Calculated properties

Task: estimate the binary-encounter-Bethe (BEB) theory on G0W0 levels//ωB97X-D3(BJ) result for gaseous GaH(PH3) (name: hydrido(phosphine)gallium) (remark: not checked against measurements).
Answer: E(σ_max) for electron-impact ionization 58 eV

Q: What does binary-encounter-Bethe (BEB) theory on G0W0 levels//ωB97X-D3(BJ) give for gaseous Ga(vinyl)3 (name: trivinylgallium) (remark: not checked against measurements)?
A: The E(σ_max) for electron-impact ionization is 72 eV.